First-principles data

a-SiO₂ slab with 4.1 surface OH per nm², reaction O-H* + Hf(NMe2)4 → O-Hf(NMe2)3* + HNMe2 (Hf(NMe2)4 = tetrakis(dimethylamido)hafnium) at a full inhibitor layer of butyltrihydroxysilane (bound by Si(nBu)(OH)3 + H* → SiC4H11O2* + H2O; 2.8 per nm²), less one molecule per cell,, 1.45 nm² of surface per supercell by rev-vdW-DF2//r2SCAN+rVV10 (remark: not checked against measurements; one patch of a glass that a learned potential made; the slab has a lower form) → ΔE, separated reactants → adsorbed products -2.31 eV, reaction energy between isolated reactants and isolated products -1.66 eV
hydroxylated wurtzite ZnO(0001), with 5.6 bridging OH per nm², reaction MoO2Cl2 → MoO2Cl* + Cl*, 1.08 nm² cell, gas at 10 Pa by transition-state theory on rev-vdW-DF2//r2SCAN+rVV10 (remark: this method missed its lab check on sticking probabilities; a higher saddle may lie on the way; a lower path may exist; other bonds change too; the polar slab has an unscreened field) → log10 of the back-reaction rate constant in s⁻¹ at 250 °C 10.4
H₃PO₄ attack on a Hf(OH)₃-OHf(OH)₃ cluster representing HfO₂ with Hf–O bond rupture in aqueous medium, 3 extra explicit H2O, [etchant] = 1 M, incoming ligand coordinates to the metal first by ωB97M-V/C-PCM//B3LYP-D4 (remark: this method missed its lab check; a lower path may exist; the metal has fewer neighbors than in many solids, so may react far more easily than its film; the metal may hold too few waters; ωB97M-V's barriers on metals are below measured ones; forms with a further bridge, which can be much lower, were left out) → ΔG‡(25 °C, largest rise from reactants or any earlier minimum, incl. off-path) 71.0 kJ/mol, log10(k_Eyring/s⁻¹) per bond at 25 °C with 1 mol/L etchant 0.4
LiNbO3-type lithium tantalate, Cu-on-Li substitution by DFT-HSE06 (remark: less sure for a partly filled d or f shell; the host's gap is unsure; this method missed its lab check) → E(2+/1+) - E_VBM 1.46 eV, E_CBM - E(2+/1+) 4.02 eV, E(1+/0) - E_VBM 3.10 eV, E_CBM - E(1+/0) 2.39 eV
SiCl₄* → SiCl₃* + Cl* on the Si-terminated NiSi₂(111) surface by r2SCAN+rVV10//rev-vdW-DF2 (remark: the same calculation in rev-vdW-DF2 missed its lab check) → ETS − EIS, with the adsorbed reactant as initial state 0.79 eV, apparent activation energy relative to the gas-phase reactant 0.37 eV
Rh/NiSi(010) (single adatom, clean surface, Pnma setting with b shortest) by r2SCAN+rVV10 (remark: this method missed its lab check on metal adatoms; the thin slab distorts; the surface is metastable, as it has a lower form) → energy change on adsorbing an isolated atom on the surface (negative if bound) -6.846 eV
Ne–Ca pair (neutral atoms, isolated), lowest electronic state found, unrestricted calculation by scalar-relativistic r2SCAN → total spin squared ⟨S²⟩ at an interatomic distance of 1.5 Å 0.00, total spin squared ⟨S²⟩ at an interatomic distance of 1.6 Å 0.00, total spin squared ⟨S²⟩ at an interatomic distance of 1.8 Å 0.00, total spin squared ⟨S²⟩ at an interatomic distance of 2 Å 0.00, total spin squared ⟨S²⟩ at an interatomic distance of 2.2 Å 0.00, total spin squared ⟨S²⟩ at an interatomic distance of 2.4 Å 0.00
non-crystalline HfO₂, one N2 molecule, at the migration bottleneck of one glass model, centred 1.35 Å from the nearest atom before gas insertion, tightest contact 2.12 Å from guest N to host O by r2SCAN on r2SCAN+rVV10 geometries (remark: not checked against measurements; a learned potential made the glass; bonds of the glass change; for the intact gas, which may also react with the glass; the gas reacts beyond the saddle; a lower path may be missing) → activation energy of permeability (peak of the lowest-barrier path across the glass, gas-phase reference) 6.59 eV, percolation barrier for diffusion through the glass, measured from the deepest site 4.55 eV